An ordered monolayer of the alcohol C10H5F17O (R-OH → RO* + H*, R = 1H,1H,2H,2H-perfluorodecyl, H* on a surface anion) on adsorbate-free monoclinic HfO2(-111) surface (surface density 3.44 molecules per nm², 3 in each cell) was studied in optB88-vdW on rev-vdW-DF2 geometries (remark: not checked against measurements; protons moved, so the layer isn't quite the equation's product), where its energy change per molecule on reaction of the gas with the uncoated surface (negative if energy is released) equals -2.65 eV.
An ordered monolayer of the carboxylic acid C3H6O2 (R-COOH → RCOO* + H*, R = ethyl, H* on a surface anion) on bare (0001) surface of α-Al2O3 (surface density 3.41 molecules per nm², 2 in each cell) was studied in BEEF-vdW on rev-vdW-DF2 geometries (remark: not checked against measurements; a surface atom has sunk, which raises the work function, and another form may be as low), where its energy change per molecule on reaction of the gas with the uncoated surface (negative if energy is released) equals -2.16 eV.
Within r2SCAN+rVV10 on rev-vdW-DF2 geometries, an ordered monolayer of the carboxylic acid C13H10O2 (R-COOH → RCOO* + ½ H2, R = biphenyl-4-yl) on adsorbate-free Mo(110) surface (surface density 4.09 molecules per nm², 2 in each cell) (remark: not checked against measurements; a carboxylate has bent over, and binds through its carbon too) is found to have an energy change per molecule on reaction of the gas with the uncoated surface (negative if energy is released) of -3.08 eV.
An ordered monolayer of the alkyne C12H5F17 (Si-H* + R-C≡CH → Si-CH=CHR*, R = 1H,1H,2H,2H-perfluorodecyl) on (2×1) phase of H on Si(100) with all dimers doubly occupied (one H per dimer atom) (surface density 2.26 molecules per nm², 2 in each cell) was studied in r2SCAN+rVV10 on rev-vdW-DF2 geometries (remark: not checked against measurements), where its energy change per molecule on reaction of the gas with the uncoated surface (negative if energy is released) equals -2.89 eV.
An ordered monolayer of the silanetriol C12H25F3O3Si (O-H* + R-Si(OH)3 → O-Si(OH)2R* + H2O, R = 12,12,12-trifluorododecyl) on α-cristobalite SiO2(101) (4.9 single silanols/nm²) (surface density 4.9 molecules per nm², 2 in each cell) was studied in optB88-vdW on rev-vdW-DF2 geometries (remark: not checked against measurements; the silanes aren't cross-linked), where its energy change per molecule on reaction of the gas with the uncoated surface (negative if energy is released) equals -2.14 eV.
Within rev-vdW-DF2, an ordered monolayer of the carboxylic acid C12H22O2 (R-COOH → RCOO* + ½ H2, R = undec-10-enyl) on adsorbate-free Cu(111) surface (surface density 5.21 molecules per nm², 2 in each cell) (remark: not checked against measurements) is found to have an energy change per molecule on reaction of the gas with the uncoated surface (negative if energy is released) of -1.41 eV, a reaction energy per unit area relative to the uncoated surface and gas-phase molecules (negative = favorable) of -7.3 eV/nm² and a substrate work function before coating of 5.07 eV.
An ordered monolayer of the sulfonic acid C10H5F17O3S (R-SO3H → RSO3* + H*, R = 1H,1H,2H,2H-perfluorodecyl, H* on a surface anion) on adsorbate-free monoclinic WO3(001) surface (surface density 1.84 molecules per nm², 1 in each cell) was studied in rev-vdW-DF2 (remark: not checked against measurements; protons moved, so the layer isn't quite the equation's product), where its energy change per molecule on reaction of the gas with the uncoated surface (negative if energy is released) equals -1.96 eV and its reaction energy per unit area relative to the uncoated surface and gas-phase molecules (negative = favorable) equals -3.6 eV/nm².
An ordered monolayer of the carboxylic acid C7H6O2 (R-COOH → RCOO* + ½ H2, R = phenyl) on bare Co(0001) (4.76 molecules per nm², 2 per cell) was studied in rev-vdW-DF2 (remark: not checked against measurements), where its energy change per molecule on reaction of the gas with the uncoated surface (negative if energy is released) equals -1.45 eV, its reaction energy per unit area relative to the uncoated surface and gas-phase molecules (negative = favorable) equals -6.9 eV/nm² and its substrate work function before coating equals 5.23 eV.
An ordered monolayer of the amine C12H27N (R-NH2 → RNH2*, R = dodecyl) on anatase-type TiO2 with a clean exposed (101) plane (surface density 5.17 molecules per nm², 2 in each cell) was studied in optB88-vdW on rev-vdW-DF2 geometries (remark: not checked against measurements), where its energy change per molecule on reaction of the gas with the uncoated surface (negative if energy is released) equals -2.51 eV.
Within r2SCAN+rVV10 on rev-vdW-DF2 geometries, an ordered monolayer of the phosphonic acid C18H39O3P (R-PO(OH)2 → RPO3H* + H*, R = octadecyl, H* on a surface anion) on bare rutile SnO2(110) (4.66 molecules per nm², 2 per cell) (remark: not checked against measurements; sensitive to the slab's thickness; not every molecule is bonded to the surface; protons moved, so the layer isn't quite the equation's product) is found to have an energy change per molecule on reaction of the gas with the uncoated surface (negative if energy is released) of -4.35 eV.
Within optB88-vdW on rev-vdW-DF2 geometries, an ordered monolayer of the phosphonic acid C18H39O3P (R-PO(OH)2 → RPO3H* + ½ H2, R = octadecyl) on adsorbate-free Ta(110) surface (surface density 4.35 molecules per nm², 1 in each cell) (remark: not checked against measurements) is found to have an energy change per molecule on reaction of the gas with the uncoated surface (negative if energy is released) of -5.25 eV.
Within r2SCAN+rVV10 on rev-vdW-DF2 geometries, an ordered monolayer of the silanetriol C4H12O3Si (O-H* + R-Si(OH)3 → O-Si(OH)2R* + H2O, R = butyl) on (0001) surface of β-Si3N4 with OH and NH coverages of 6.0 and 6.0 nm⁻² (surface density 4 molecules per nm², 2 in each cell) (remark: not checked against measurements; the silanes aren't cross-linked) is found to have an energy change per molecule on reaction of the gas with the uncoated surface (negative if energy is released) of -0.81 eV.
Within r2SCAN+rVV10 on rev-vdW-DF2 geometries, an ordered monolayer of the thiol C18H38S (R-SH → RS* + ½ H2, R = octadecyl) on adsorbate-free Ir(111) surface (surface density 4.49 molecules per nm², 2 in each cell) (remark: not checked against measurements; a thicker slab probably binds a little more strongly) is found to have an energy change per molecule on reaction of the gas with the uncoated surface (negative if energy is released) of -3.38 eV.
An ordered monolayer of the amine C18H39N (R-NH2 → RNH2*, R = octadecyl) on adsorbate-free monoclinic ZrO2(-111) surface (surface density 2.25 molecules per nm², 1 in each cell) was studied in r2SCAN+rVV10 on rev-vdW-DF2 geometries (remark: not checked against measurements), where its energy change per molecule on reaction of the gas with the uncoated surface (negative if energy is released) equals -2.91 eV.
An ordered monolayer of the thiol C8H18S (R-SH → RS* + ½ H2, R = octyl) on adsorbate-free TiN(100) (surface density 4.48 molecules per nm², 2 in each cell) was studied in optB88-vdW on rev-vdW-DF2 geometries (remark: not checked against measurements), where its energy change per molecule on reaction of the gas with the uncoated surface (negative if energy is released) equals -2.13 eV.
An ordered monolayer of the carboxylic acid C13H26O2 (R-COOH → RCOO* + ½ H2, R = dodecyl) on adsorbate-free W(110) surface (surface density 3.54 molecules per nm², 1 in each cell) was studied in rev-vdW-DF2 (remark: not checked against measurements; a carboxylate has bent over, and binds through its carbon too; a packing with broken molecules is lower, so the layer may not last), where its energy change per molecule on reaction of the gas with the uncoated surface (negative if energy is released) equals -3.24 eV and its reaction energy per unit area relative to the uncoated surface and gas-phase molecules (negative = favorable) equals -11.4 eV/nm².